DFT results

crystal; space group; system; functional; remark; result
a-InGaO (In:Ga = 3:1); -; O atom (bonded to 2 In and 1 Ga at 2.03 to 2.08 Å), non-defective cell, melt-quench realization 4; HSE06 on r2SCAN geometries; "such values missed their lab check; a learned potential made the glass"; ¹⁷O C_Q 5.40 MHz
amorphous In-Ga-Zn oxide (In:Ga:Zn = 4:2:3); -; "O atom (bonded to 1 In and 3 Zn; 2.87 Å from the defect) at interstitial H (charge -1; as a hydroxyl; nearest metals Zn at 2.7 Å, Ga at 2.7 Å, Zn at 2.7 Å, In at 2.8 Å and In at 3.0 Å)"; LAK on r2SCAN geometries; "such values missed their lab check; a learned potential made the glass; metals trap two of the electrons, and in HSE06 such forms are almost never as stable as charge +1; includes a lasting rearrangement of the glass"; ¹⁷O C_Q 2.08 MHz
Gd-doped wurtzite AlN with Gd on 4.17% of cation sites; -; stress-free, Al46Gd2N48 SQS supercell, one configuration; HSE06; not checked against measurements; "lattice parameter a 3.136 Å; c-axis lattice constant 5.005 Å"
reaction CuCl* → Cu* + Cl* on Al-terminated θ-CuAl2(001) precovered with 3.4 CH3CH(CH2)CH3 per nm²; -; in-plane cell area 1.46 nm²; harmonic transition-state theory on rev-vdW-DF2; "this method missed its lab check on clean surfaces' barriers; the surface itself rearranges; the layer rearranges into a higher form than its reference, and a lower one may exist; no saddle, as the path falls straight to the products"; "log10 of the forward rate constant in s⁻¹ at 200 °C 10.2; log10 of the forward rate constant in s⁻¹ at 300 °C 10.5; log10 of the forward rate constant in s⁻¹ at 400 °C 10.7; log10 of the reverse rate constant in s⁻¹ at 300 °C, per site at unit coverages 5.0; log₁₀ of the reaction probability per gas-surface collision at 300 °C, without blocking by the layer 0.0"
amorphous indium zinc oxide (In:Zn = 5:1 in atomic ratio) with interstitial oxygen; -; site mean; HSE06; "a learned potential made the glass; not checked against measurements, and a related check on crystals missed; the RPA puts such levels lower in energy"; (0/2-) charge transition level below the CBM 0.42 eV
bond-breaking step HCOOH* → COOH* + H* on chlorine-precovered rhodium (111), 6.0 Cl nm⁻²; -; in-plane cell area 1.01 nm²; optB88-vdW//rev-vdW-DF2; the same calculation in rev-vdW-DF2 missed its lab check on clean surfaces' barriers; "forward barrier Ea,fwd, referenced to the adsorbed reactant 0.60 eV; activation barrier for the back reaction starting from separately adsorbed products 0.80 eV"
hydroxylated α-cristobalite SiO2(101) with 4.9 single silanols per nm²; -; "reaction O-SiCl3* + NH3 → O-SiCl2(NH2)* + HCl (co-reactant's ligand exchange; following O-H* + SiCl4 → O-SiCl3* + HCl; the grafted Si is bonded to one O of the surface), A = 1.63 nm² per surface cell"; RPBE//r2SCAN+rVV10; not checked against measurements; "energy of reaction between isolated reactants and isolated products 0.12 eV; reaction energy ΔE, separated reactants → separated products, at the most favorable site found 0.06 eV; reaction energy excluding product desorption (separated reactants to adsorbed products) -0.01 eV; desorption energy of the gaseous product 0.13 eV"
CH3CH2CH2CH adsorbate on the N/Ti-terminated TiN(100) facet; -; -; optB88-vdW//rev-vdW-DF2; the same calculation in rev-vdW-DF2 missed its lab check; formation energy (reference species: CH4(g), H2(g)) 3.42 eV
diamond cubic Si; Fd-3m; defect pair of platinum on a lattice site and a carbon interstitial defect (Pt_Si–C_i), charge state +1, Cs symmetry; r2SCAN; -; "mean C–Si distance over 3 neighbors of the defect C atom in a 64-site cell with one k-point 1.822 Å; net spin magnetic moment 1 μ_B"
gas-phase reaction As(SiMe3)Cl2 → AsCl2 + SiMe3; -; -; a collision-limit estimate on r2SCAN-D4//PBE0-D3(BJ); not checked against measurements; "log10 of an upper bound on the high-pressure rate constant in s⁻¹ at 200 °C -8.0; log10 of an upper bound on the high-pressure rate constant in s⁻¹ at 300 °C -3.3; log10 of an upper bound on the high-pressure rate constant in s⁻¹ at 400 °C 0.0"
a-InGaZnO (In:Ga:Zn = 1:1:2); -; "O atom (neighbours Ga at 1.83 Å (which has 3 O), Zn at 1.95 Å (4 O), Zn at 1.97 Å (4 O); 2.77 Å from the defect) at an O vacancy (charge +1; the missing O was bonded to 1 In, 1 Ga and 2 Zn; nearest metals Ga at 1.9 Å, Zn at 1.9 Å, In at 2.1 Å, Zn at 2.4 Å and In at 3.3 Å)"; r2SCAN; "not checked against measurements; a learned potential made the glass; it may ionize in a larger cell; this form is never the stable one in HSE06"; "¹⁷O isotropic hyperfine coupling constant -48.7 MHz; smallest-magnitude ¹⁷O A-tensor principal component -37.0 MHz; principal ¹⁷O hyperfine coupling constant of intermediate magnitude -37.2 MHz; largest-magnitude principal component of the oxygen-17 hyperfine interaction -71.8 MHz"
F + F system (two neutral atoms in free space); -; lowest electronic state obtained, classical binary collision, repulsive part of the potential only, energy in the centre-of-mass frame; scalar-relativistic MP2; "not checked against measurements; less sure, as one determinant describes the pair poorly"; "elastic momentum-transfer cross section Qm at 300 eV 0.804 Å²; elastic momentum-transfer cross section Qm at 1000 eV 0.354 Å²; elastic momentum-transfer cross section Qm at 3000 eV 0.128 Å²"
Zr adatom on the Si-terminated (010) surface of CrB-type ZrSi; -; most stable bulk-truncated termination; RPBE; "not checked against measurements; uses lower magnetic states in which it wasn't relaxed"; effective formation energy with chemical potentials set by the stoichiometric bulk crystal at 300 °C 2.62 eV
Ti(N(CH3)2)2 adsorbed on Si-terminated C49-TiSi2(021) (axes a < c < b); -; -; rev-vdW-DF2; -; "shortest Ti–Si bond length between adsorbate and surface 2.58 Å; shortest Ti(adsorbate)–Ti(surface) bond length 2.90 Å; shortest N–Si bond length between adsorbate and surface 1.86 Å; d_max(Ti-N) within the adsorbate 2.17 Å; d_max(C-N) within the adsorbate 1.48 Å"
substitutional Al on the Si sublattice at the Σ5 (210)/[001] STGB in fluorite NiSi2; -; substitutional at the most open Si site, one solute per 1.30 nm²; r2SCAN; not checked against measurements; E_seg vs. substitutional solute in bulk NiSi2 (E_seg < 0: segregation favored) 0.69 eV
AP-stacked bilayer SnSe2 along the sliding path from AbC AcB to AbC BaC; -; biaxial strain ε = -4%, site order: bottom to top, uppercase = anion; rev-vdW-DF2; not checked against measurements; "lattice constant (fixed at the monolayer value under this strain) 3.685 Å; change in the vacuum-to-vacuum electric potential difference, top minus bottom -39.1 mV; 2D ferroelectric polarization (half the magnitude of the out-of-plane dipole change per area on switching) 0.173 pC/m; monolayer (1L) 2D stiffness C11 83.8 N/m; monolayer (1L) 2D stiffness C12 25.5 N/m"
interstitial H near the interface of amorphous Al2O3 on amorphous SiO2; -; 4.9 Å into the amorphous Al2O3 from interface 2, bonded to 1 O at charge +1, bonded to 2 Al at charge -1; HISS; "one site in one model; includes a wider rearrangement of the stack; not converged with the cell's size; the same calculation in HSE06 missed its lab check"; trap energy ET − EV for the +1/-1 transition, with respect to the a-Al2O3 valence band 4.37 eV
MoOF4 on Mo(321); -; -; detailed balance with unit sticking on optB88-vdW//rev-vdW-DF2; "the same calculation in rev-vdW-DF2 missed its lab check on binding energies; some starts fell apart, so it may be short-lived"; "log10 k_des (s⁻¹) at 200 °C -29.3; log10 k_des (s⁻¹) at 300 °C -21.1; log10 k_des (s⁻¹) at 400 °C -15.5"
InGaZnO4 in a low-density amorphous state at 5.53 g/cm³; -; "O atom (bonded to 2 In, 1 Ga and 1 Zn; 2.98 Å from the defect) at an O vacancy holding two H (charge 0; as two H on metals; the missing O was bonded to 1 In and 2 Ga; nearest metals Ga at 1.6 Å, In at 2.2 Å, Ga at 2.5 Å, Zn at 2.9 Å and Ga at 3.6 Å)"; LAK on r2SCAN geometries; "such values missed their lab check; a learned potential made the glass"; ¹⁷O C_Q 2.83 MHz
amorphous MoO3 with 4.1 OH/nm² (model of the native oxide on Mo); -; reaction MoF6 → MoF5* + F* (with one of the surface's OH pulled off it and onto the Mo, so that the unit has no bond to the surface), cell footprint 1.46 nm², gas pressure set to 10 Pa; transition-state theory on r2SCAN+rVV10; "this method missed its lab check on sticking probabilities; a product has no bond to the surface, and might desorb; from a constrained structure, not a true saddle; one patch of a glass that a learned potential made; the product can fall back, so it assumes a further step that takes 1 s; with estimated vibrations"; "log10 of the net rate per site in s⁻¹ at 150 °C, ignoring competing reactions -5.5; log10 of the net rate per site in s⁻¹ at 250 °C, ignoring competing reactions -6.8; log10 of the net rate per site in s⁻¹ at 350 °C, ignoring competing reactions -7.7; log10 of the net rate per site in s⁻¹ at 450 °C, ignoring competing reactions -8.4"
octafluorocyclobutane adsorbed on bare rutile SnO2(110); -; molecular adsorbate, areal density 0.78 nm⁻²; ωB97M-V//r2SCAN+rVV10; "not checked against measurements; depends on the slab's thickness"; adsorption energy, defined as E(adsorbate/surface) − E(surface) − E(free adsorbate) -0.73 eV
amorphous Ga-Zn oxide (Ga:Zn = 2:1); -; "Zn atom (bonded to 4 O; 3.70 Å from the defect) at interstitial H (charge -1; as H on metal; nearest metals Ga at 1.6 Å, Ga at 2.1 Å, Ga at 2.9 Å, Zn at 3.1 Å and Zn at 3.2 Å)"; r2SCAN; "not checked against measurements; a learned potential made the glass; usually not the lowest form at this charge; includes a lasting rearrangement of the glass; without the cell's charged background, about 0.2 eV higher per unit of positive charge; with the core hole its sign may differ"; "Zn 1s BE shift (initial state only) vs. mean Zn BE of the defect-free film -0.37 eV; ΔEB(Zn 1s, initial state) with respect to the same site in the defect-free cell -0.08 eV"
gaseous BCl(NEt2); -; name: chloro(diethylamido)boron; ωB97M-V without VV10//ωB97X-D3(BJ); not checked against measurements; mean static electronic polarisability 13.5 Å^3
homogeneous gas reaction WO2Cl2 + SiH4 → WH(O)(SiH3O)Cl2 (addition route); -; -; ωB97X-D3(BJ); -; "partial charge on the product's tungsten atom (Hirshfeld scheme) 0.71 e; partial charge on the product's silicon atom (Hirshfeld scheme) 0.40 e"
HBr on amorphous Si2N2O with 1.7 NH2/nm², 3.4 OH/nm² and 3.4 NH/nm²; -; coverage 0.85 per nm², reacted: split into Br (unbound) and H (on N), 1 Br-H bond opened; ωB97M-V//r2SCAN+rVV10; "not checked against measurements; one small patch, and a learned potential made the glass; the surface is metastable, as it has a lower form; other products may be lower"; reactive adsorption energy E_ads vs. gas-phase adsorbate (more negative = stronger binding) -1.14 eV
gas-phase reaction BiCl2(OH) → BiCl2 + OH; -; -; ωB97M-V//PBE0-D3(BJ); not checked against measurements; "bond dissociation enthalpy at 298 K 300.1 kJ/mol; Gibbs free energy of reaction at 298 K and 1 bar 257 kJ/mol; Gibbs free energy of reaction at 500 K and 1 bar 227 kJ/mol; Gibbs free energy of reaction at 700 K and 1 bar 198 kJ/mol"
SiO2/Si(001) (model 3); -; "Si atom (bonded to 2 O at 1.64 to 1.65 Å and 2 Si at 2.32 to 2.34 Å; 0.7 Å from the defect's centre; 0.9 Å into the Si from the interface) at a regular Si-Si bond with added H (charge 0; spin moment 1 μB; 0.5 Å into the Si from the interface) in a stack"; HSE06; "one small model of the interface; the passivant doesn't stay bonded at the defect; the named bond stays whole, and another breaks"; IAO atomic charge of silicon in the electronic ground state 1.04 e
the second intermediate in the aqueous cleavage of the Hf-O bond of Hf(OH)3-OTi(OH)3 (a cluster model of doped or mixed HfO2) by HF2⁻; -; "3 further explicit waters, etchant at 1 mol/L, a path on which the metal first binds the new group; at this point: with the bond whole and a new group other than water on the metal"; ωB97M-V/SMD//B3LYP-D4; -; "WBI of the Hf–O bond to the leaving group 0.62; intrinsic atomic orbital partial charge on the central hafnium atom 1.76 e; IAO charge q(O) of the leaving atom -0.78 e"
wurtzite GaN with Zn on 4.17% of the cation sites and O on 4.17% of the anion sites; -; stress-free, one quasi-random Ga46Zn2N46O2 cell, uniform polarization reversal through the layered hexagonal structure; r2SCAN; "the same calculation in r2SCAN+rVV10 missed its lab check; real films switch at far lower fields"; "intrinsic coercive field from the maximum slope of the switching path, forward 38.2 MV/cm; ideal coercive field from the steepest point of the switching energy profile, backward 38.0 MV/cm"
gas-phase reaction Zr(NEt2)4 + H2O → Zr(NEt2)3(OH) + HNEt2; -; -; transition-state theory on PBE0-D3(BJ); "not checked against measurements; the reactants first form a complex; the barrier from the reactants' complex may be much higher"; "log10 k_eff (s⁻¹) per molecule at 100 Pa co-reactant pressure and 200 °C 2.9; log10 k_eff (s⁻¹) per molecule at 100 Pa co-reactant pressure and 300 °C 2.6; log10 k_eff (s⁻¹) per molecule at 100 Pa co-reactant pressure and 400 °C 2.5"
wurtzite Ga0.75Sc0.25N with La on 4.17% of the cation sites; -; stress-free, one quasi-random Ga34Sc12La2N48 cell, single domain; r2SCAN+rVV10; not checked against measurements; "e33 piezoelectric coefficient 1.64 C m⁻²; e31 piezoelectric coefficient -0.53 C m⁻²; e15 piezoelectric coefficient -0.34 C m⁻²; effective e31 of a clamped film -1.31 C m⁻²"
bare (0001)-oriented cobalt surface; -; "surface Co atom (bonded to H and 9 Co, and to Ge of the adsorbate; 0.1 Å above the adsorbate-free surface's top heavy atom; one of 3 alike) beside reacted GeH4 (split into GeH (on Co) and 3 × H (on Co)), surface coverage 1.19 nm⁻²"; r2SCAN ΔSCF on r2SCAN+rVV10 geometries; "its lab check passed, but had no case like this; its calibration, in a metal, may not carry over; other products may be lower; about the mean of a spin-split line"; Co 2p3/2 BE (vs. EF, one-point calibration to experiment) 778.38 eV